Simulation summary

With DFT-LDA, we obtain for a H dopant on an O site (H_O) (site 2 of 3) in GeSi2O6 (space group #5) (4.17% H) a computed widest gap near the Fermi level of 2.149 eV and a computed gap between filled and empty levels of 0.537 eV. Calculations on the (100) surface of TiVO4 (space group P-421m) (4.6 Å film) with GGA-PBEsol yield a work function of 5.16 eV. With r2SCAN meta-GGA, we obtain for a Na dopant on a Zr site (Na_Zr) (site 2 of 2) in Ta2Zr3C5 (space group #12) (1 in 9) a density of states within about 0.4 eV of the Fermi level of 0.188 states/eV per atom. Calculations on a (100)-oriented BiSrO2Cl surface (space group #63) (5.7 Å film) with GGA-PBEsol yield an electron affinity of 3.81 eV. With revTPSS, we obtain for a neutral Al-on-Ti antisite (Al_Ti) in titanium aluminide (space group #187) (36-atom cell) a density of states within about 0.4 eV of the Fermi level of 0.930 states/eV per atom. With GGA-PBE, we obtain for a (110)-oriented L10 iron palladium surface (9.6 Å film) a surface energy of 1.77 J/m². Calculations on Ni6Pd3Fe2Mn (space group #6) with PET-OMat-S (machine-learned potential) yield a volume of 12.4 Å³ per atom. With PW91, we obtain for the (110) surface of FeCoPd2 (space group Pmmm) (6.6 Å film) a net magnetic moment of 1.45 μB per atom. With PET-OMAD-S (machine-learned potential), we obtain for AlInSTe (space group #5) a volume of 26.7 Å³ per atom. Calculations on L11 CuNi with LDA (VWN) yield a mean Fermi velocity of 3.576 10⁵ m/s. Calculations on Zn5S2Se2Te (space group #44) with r2SCAN meta-GGA (remark: doubtful: it includes the strain energy of another functional's geometry) yield a formation energy of -0.82 eV per atom. Calculations on a freestanding sheet of WSTe (space group #164) (2 layers) with GGA-PBE yield an electron affinity of 3.09 eV.